Simulation summary

According to r²SCAN, Nb₃Al₃C [Fd3̄m] has a G-modulus of 119 GPa, an E of 296 GPa, a Poisson coefficient of 0.24, a calculated density of 6.01 g cm⁻³, a bulk modulus of elasticity of 188 GPa and a universal anisotropy factor A_U of 0.02.
According to r²SCAN, potassium tetrasilicate [P1̄] has a G-modulus of 18.6 GPa, an E of 44.4 GPa, a Poisson coefficient of 0.19, a calculated density of 2.35 g cm⁻³, a bulk modulus of elasticity of 23.5 GPa and a universal anisotropy factor A_U of 0.93. In the lab, K2Si4O9 (amorphous) shows a shear modulus of 19.35 GPa and a Young's modulus of 48 GPa. In the lab, K2Si4O9 (phase not stated) shows a density of 2.335 g/cm³.
According to r²SCAN, ThPdIn [P6̄2m] has a G-modulus of 40.2 GPa, an E of 107 GPa, a Poisson coefficient of 0.33, a calculated density of 10.8 g cm⁻³, a bulk modulus of elasticity of 106 GPa and a universal anisotropy factor A_U of 0.45.
According to r²SCAN, ScPtSn [P-62c] has a G-modulus of 60.7 GPa, an E of 158 GPa, a Poisson coefficient of 0.30, a calculated density of 10.2 g cm⁻³, a bulk modulus of elasticity of 128 GPa and a universal anisotropy factor A_U of 0.40.
At the r²SCAN level, La2Cu4GaAl [P-3m1] shows a G-modulus of 18.7 GPa, an E of 52.1 GPa, a Poisson coefficient of 0.39, a calculated density of 6.63 g cm⁻³, a bulk modulus of elasticity of 77.5 GPa and a universal anisotropy factor A_U of 9.1.
At the r²SCAN+rVV10 level, Ag₂MnInSe₄ [I4̄] shows a G-modulus of 8.0 GPa, an E of 22.8 GPa, a Poisson coefficient of 0.43, a calculated density of 5.59 g cm⁻³, a bulk modulus of elasticity of 54.9 GPa and a universal anisotropy factor A_U of 1.7.
At the r²SCAN level, Fe₂Ga₉ [P2₁/c] shows a G-modulus of 48.1 GPa, an E of 120 GPa, a Poisson coefficient of 0.25, a calculated density of 7.09 g cm⁻³, a bulk modulus of elasticity of 76.6 GPa and a universal anisotropy factor A_U of 1.2.
According to r²SCAN+rVV10, ZnCN₃H₆I₃ [P1] has a G-modulus of 4.8 GPa, an E of 12.9 GPa, a Poisson coefficient of 0.33, a calculated density of 3.38 g cm⁻³, a bulk modulus of elasticity of 11.9 GPa and a universal anisotropy factor A_U of 1.8.
At the r²SCAN+rVV10 level, C11H11BrN2O2S [P-1] shows a G-modulus of 5.0 GPa, an E of 13.3 GPa, a Poisson coefficient of 0.32, a calculated density of 1.74 g cm⁻³, a bulk modulus of elasticity of 11.3 GPa and a universal anisotropy factor A_U of 3.7.
According to r²SCAN, tetragonal tungsten bronze Ba₃Nb₅O₁₅ has a G-modulus of 98.8 GPa, an E of 249 GPa, a Poisson coefficient of 0.26, a calculated density of 5.82 g cm⁻³, a bulk modulus of elasticity of 169 GPa and a universal anisotropy factor A_U of 0.38.
At the r²SCAN level, Ba₃SnO₅ [I4/mcm] shows a G-modulus of 35.5 GPa, an E of 90.8 GPa, a Poisson coefficient of 0.28, a calculated density of 6.10 g cm⁻³, a bulk modulus of elasticity of 67.1 GPa and a universal anisotropy factor A_U of 0.35.
According to r²SCAN, Ti₄MnFe₃ [P4/mmm] has a G-modulus of 101 GPa, an E of 253 GPa, a Poisson coefficient of 0.25, a calculated density of 6.69 g cm⁻³, a bulk modulus of elasticity of 167 GPa and a universal anisotropy factor A_U of 0.33.